[the Bethe-Salpeter equation (on r2SCAN's bands)] NbSiS2Br6 (P-1), gap: HSE06: S_1 exciton binding energy (BSE) = 0.984 eV, E(first bright exciton) − E(S_1) = 980 meV, total oscillator strength of the first bright excitonic transition = 0.10 per nm³, lowest bright exciton oscillator strength for optimally polarised light = 0.3 per nm³, energy of the lowest singlet exciton relative to the lowest triplet = 213.9 meV
[rev-vdW-DF2] Ta3Cs2I6Cl3 (C2/m): density ρ = 5.59 g/cc, energy relative to competing phases = 5 meV/atom